First-principles data

crystal, symmetry, case, functional, remark, result
CoPd2Al3, "P4/mmm, #123", -, TM, doubtful: it includes the strain energy of another functional's geometry, ΔH_f -0.7 eV/atom
MnIrPtGa, "I-4m2, #119", -, r2SCAN, -, D(E) averaged from about 0.4 eV below to about 0.4 eV above E_F 0.237 states/eV per atom; max. atomic spin moment m_s 3.939 Bohr magnetons
Ru2Co, P-3m1, "(0001) surface, 12.6 Å film", HSE06, doubtful, E_vac − E_F 5.3 eV
HfNi2As2, "P-3m1, #164", "(11-20) face, slab thickness = 5.9 Å", PBEsol, -, E_vac − E_F 4.6 eV
RbUAuTe3, Cmcm, -, r2SCAN, -, D(E) averaged from about 0.4 eV below to about 0.4 eV above E_F 0.316 states/eV per atom; spin polarization near the Fermi level 88.89 %; max. atomic spin moment m_s 2.219 Bohr magnetons
AgP3O8, "C2/m, #12", -, PBEsol, -, calculated minimum vertical band gap 3.117 eV
La2Rh2Bi, "P4/mbm, #127", -, PET-OMAD-S (machine-learned potential), -, ΔH_f -0.8 eV/atom
Pd6NiIn5, "Immm, #71", -, LDA, -, D(E) averaged from about 0.4 eV below to about 0.4 eV above E_F 0.544 states/eV per atom
Sr2Pt3NiAl4, "P-4m2, #115", "neutral Al-on-Sr antisite, 30 atoms per supercell, pure elements as reference", r2SCAN, -, defect formation energy 2.3 eV
InGa4NAs4, R3m, -, PBEsol, -, lowest Γ-point phonon frequency excluding acoustic modes (imaginary reported as negative) 39.11 cm⁻¹
BaGaGeH, P3m1, -, r2SCAN+D3(BJ), -, V/N 21 A^3/atom
Pd5SnGe, "P4/mmm, #123", "neutral Pd-on-Sn antisite, 28-atom simulation cell", optB88-vdW, -, D(E) averaged from about 0.4 eV below to about 0.4 eV above E_F 0.406 states/eV per atom
La3Te2S, "P-3m1, #164", "neutral missing La atom (next to 6 Te), 24 atoms per supercell, pure elements as reference", HSE06, doubtful: it includes the strain energy of another functional's geometry, defect formation energy 1.3 eV
Hf5TiN5, "C2/m, #12", "neutral missing N atom (site 3 of 3), 33-atom simulation cell", HSE12s, -, D(E) averaged from about 0.4 eV below to about 0.4 eV above E_F 0.351 states/eV per atom
Ru2AlSi, "P4/mmm, #123", "(110) face, slab thickness = 6.2 Å", rVV10, doubtful: it includes the strain energy of another functional's geometry, specific surface energy 2.2 J/m2
PbSnO3, "C2/m, #12", "(100) face, slab thickness = 6.3 Å", PBEsol, -, ionisation energy 6.8 eV